Simulation summary

Formula & Symmetry & Functional & Formation energy [eV per atom] \\
\hline
Cu3VO3Te & R3m & DFT-PBEsol & -0.89 \\